Calculated properties

According to AFQMC on cohesion (against r2SCAN), SrZrN2 (R-3m, No. 166) has an AFQMC correction to the cohesive energy of 0.11 eV/atom. According to AFQMC on cohesion (against r2SCAN+rVV10), BaSrNBr (R-3m, No. 166) has an AFQMC correction to the cohesive energy of -0.21 eV/atom. At the AFQMC on cohesion (against r2SCAN) level, CsCO2N4 (P-1, No. 2) shows an AFQMC correction to the cohesive energy of -0.08 eV/atom. According to AFQMC on cohesion (against r2SCAN), orthorhombic calcium chloride (Pnnm, No. 58) has an AFQMC correction to the cohesive energy of -0.02 eV/atom. At the AFQMC on cohesion (against r2SCAN) level, thallium antimony telluride (TlSbTe2) (R-3m, No. 166) shows an AFQMC correction to the cohesive energy of 0.18 eV/atom. At the AFQMC on cohesion (against r2SCAN+rVV10) level, Al2SbP (I-42d, No. 122) shows an AFQMC correction to the cohesive energy of -0.03 eV/atom. At the AFQMC on cohesion (against r2SCAN) level, anti-La2O3-type magnesium nitride shows an AFQMC correction to the cohesive energy of -0.06 eV/atom. At the AFQMC on cohesion (against r2SCAN) level, GeSi2O6 (C2, No. 5) shows an AFQMC correction to the cohesive energy of 0.02 eV/atom. According to AFQMC on cohesion (against r2SCAN), BaAl2O(BO3)2 (R32, No. 155) has an AFQMC correction to the cohesive energy of -0.06 eV/atom. At the AFQMC on cohesion (against r2SCAN+rVV10) level, BaSn2Cl6 (C2/m, No. 12) shows an AFQMC correction to the cohesive energy of -0.06 eV/atom. According to AFQMC on cohesion (against r2SCAN), Zn2AlO2N (Cmc21) has an AFQMC correction to the cohesive energy of 0.00 eV/atom. According to AFQMC on cohesion (against r2SCAN+rVV10), CsRbSe3 (Cmc2_1, No. 36) has an AFQMC correction to the cohesive energy of -0.08 eV/atom. According to AFQMC on cohesion (against r2SCAN), SrBe2N2 (I4/mcm) has an AFQMC correction to the cohesive energy of -0.11 eV/atom. At the AFQMC on cohesion (against r2SCAN) level, CaBeO2 (P3_121, No. 152) shows an AFQMC correction to the cohesive energy of -0.16 eV/atom. According to AFQMC on cohesion (against r2SCAN), α-PbO2-type magnesium fluoride has an AFQMC correction to the cohesive energy of -0.03 eV/atom. According to AFQMC on cohesion (against r2SCAN), Cu2ZnCl4 (I-42m, No. 121) has an AFQMC correction to the cohesive energy of 0.02 eV/atom. At the AFQMC on cohesion (against r2SCAN+rVV10) level, potassium cyanamide (K2CN2) (C2/m, No. 12) shows an AFQMC correction to the cohesive energy of -0.12 eV/atom. At the AFQMC on cohesion (against r2SCAN) level, Si2N3H (Cmc21) shows an AFQMC correction to the cohesive energy of 0.07 eV/atom. According to AFQMC on cohesion (against r2SCAN+rVV10), LiTlCl2 (Cmcm, No. 63) has an AFQMC correction to the cohesive energy of 0.02 eV/atom. According to AFQMC on cohesion (against r2SCAN), Rb2Ca(TeO3)2 (R-3m, No. 166) has an AFQMC correction to the cohesive energy of -0.04 eV/atom. At the AFQMC on cohesion (against r2SCAN+rVV10) level, Na2SiP2 (Ibam, No. 72) shows an AFQMC correction to the cohesive energy of -0.05 eV/atom. According to AFQMC on cohesion (against r2SCAN), K2HgSnTe4 (I-42m) has an AFQMC correction to the cohesive energy of 0.07 eV/atom. According to AFQMC on cohesion (against r2SCAN), LiCaP (P-6m2, No. 187) has an AFQMC correction to the cohesive energy of -0.09 eV/atom. At the AFQMC on cohesion (against r2SCAN+rVV10) level, GeSbSe (C2/m, No. 12) shows an AFQMC correction to the cohesive energy of -0.03 eV/atom. At the AFQMC on cohesion (against r2SCAN) level, magnesium metaborate (MgB2O4) (C2/c, No. 15) shows an AFQMC correction to the cohesive energy of -0.05 eV/atom. According to AFQMC on cohesion (against r2SCAN), antiperovskite Sr3PN (Pm-3m, No. 221) has an AFQMC correction to the cohesive energy of -0.12 eV/atom. At the AFQMC on cohesion (against r2SCAN) level, KLiZnS2 (I-4m2, No. 119) shows an AFQMC correction to the cohesive energy of 0.03 eV/atom. According to AFQMC on cohesion (against r2SCAN+rVV10), delafossite silver indium oxide (R-3m, No. 166) has an AFQMC correction to the cohesive energy of -0.16 eV/atom. According to AFQMC on cohesion (against r2SCAN), thallium hexafluoroaluminate (Tl3AlF6) (R-3, No. 148) has an AFQMC correction to the cohesive energy of 0.03 eV/atom. At the AFQMC on cohesion (against r2SCAN+rVV10) level, Ruddlesden-Popper Ba2PbO4 (I4/mmm) shows an AFQMC correction to the cohesive energy of -0.13 eV/atom. At the AFQMC on cohesion (against r2SCAN) level, SrAlSiN3 (P21) shows an AFQMC correction to the cohesive energy of 0.01 eV/atom. According to AFQMC on cohesion (against r2SCAN), barium zinc fluoride (BaZnF4) (Cmc2_1, No. 36) has an AFQMC correction to the cohesive energy of -0.07 eV/atom.